DFT results

* trigonal Fe2MnO6 in P312, trigonal: r2SCAN+U net magnetic moment μ 0.11 μB per atom
* BaMg2O3 in I4/mmm: r2SCAN meta-GGA net magnetic moment μ 0.00 μB per atom
* rhombohedral Cr3Al2Fe3O12 in R3, rhombohedral: r2SCAN meta-GGA net magnetic moment μ 0.40 μB per atom
* trigonal ZrBa2N2 in P-3m1, trigonal: vdW-DF-cx net magnetic moment μ 0.00 μB per atom
* monoclinic AuCuK2Cl6 in P21/c, monoclinic: HSEsol net magnetic moment μ 0.00 μB per atom
* cubic PbSb2F12 in Pa-3, cubic: r2SCAN meta-GGA net magnetic moment μ 0.00 μB per atom
* hexagonal Ru3UB2 in P6/mmm, hexagonal: DFT (PBE) net magnetic moment μ 0.23 μB per atom
* delafossite silver nickel oxide in R-3m, rhombohedral: DFT (PBE) net magnetic moment μ 0.00 μB per atom
* SrU2Se4 in I-42d: DFT (PBE) net magnetic moment μ 0.86 μB per atom
* LuRh2In in Fm-3m: r2SCAN meta-GGA net magnetic moment μ 0.00 μB per atom
* cubic Sn19Al4Ba4 in I-43m, cubic: r2SCAN+rVV10 net magnetic moment μ 0.00 μB per atom
* trigonal FeLa2KO4 in P-3m1, trigonal: r2SCAN meta-GGA (remark: the magnetic order is undecided) net magnetic moment μ 0.38 μB per atom
* BaMn2SbO6 in P1: r2SCAN meta-GGA net magnetic moment μ 0.10 μB per atom
* monoclinic sodium aurate in C2/m, monoclinic: r2SCAN+rVV10 net magnetic moment μ 0.00 μB per atom
* tetragonal SnMgTh in I4/mmm, tetragonal: r2SCAN meta-GGA net magnetic moment μ 0.00 μB per atom
* hexagonal SnNaSb in P63mc, hexagonal: r2SCAN meta-GGA net magnetic moment μ 0.00 μB per atom
* tetragonal potassium diiodoargentate(I) in I-42d, tetragonal: r2SCAN+rVV10 net magnetic moment μ 0.00 μB per atom
* monoclinic Fe2GeO5 in Cc, monoclinic: r2SCAN+U net magnetic moment μ 0.00 μB per atom
* tetragonal GaCuLi2P2 in P-4m2, tetragonal: r2SCAN+rVV10 net magnetic moment μ 0.00 μB per atom
* Rh2BeAl in P21: r2SCAN meta-GGA net magnetic moment μ 0.00 μB per atom
* triclinic S2O3Br3 in P1, triclinic: r2SCAN+D4 net magnetic moment μ 0.00 μB per atom
* orthorhombic CuYS2 in P212121, orthorhombic: r2SCAN+rVV10 net magnetic moment μ 0.00 μB per atom
* hexagonal RuMoP in P-62m, hexagonal: r2SCAN meta-GGA (remark: the magnetic order is undecided) net magnetic moment μ 0.09 μB per atom
* rhombohedral Zn4NaAs3 in R3m, rhombohedral: r2SCAN meta-GGA net magnetic moment μ 0.00 μB per atom
* tetragonal FeCsTe2 in I-4m2, tetragonal: r2SCAN meta-GGA net magnetic moment μ 0.00 μB per atom
* rhombohedral CuNb6TiZr2 in R-3m, rhombohedral: r2SCAN meta-GGA net magnetic moment μ 0.00 μB per atom
* cubic Mg7Ca12 in Im-3, cubic: r2SCAN meta-GGA net magnetic moment μ 0.00 μB per atom
* Sr4NiO5 in R-3m: r2SCAN+U net magnetic moment μ 0.20 μB per atom
* orthorhombic SnBaSiS4 in Ama2, orthorhombic: DFT (PBE) net magnetic moment μ 0.00 μB per atom
* orthorhombic AlCuLi4Se4 in Pmmn, orthorhombic: r2SCAN+rVV10 net magnetic moment μ 0.00 μB per atom
* hexagonal MoNbN2 in P63/mmc, hexagonal: r2SCAN meta-GGA net magnetic moment μ 0.00 μB per atom
* monoclinic Ra2Tl2O5 in Cc, monoclinic: r2SCAN meta-GGA net magnetic moment μ 0.00 μB per atom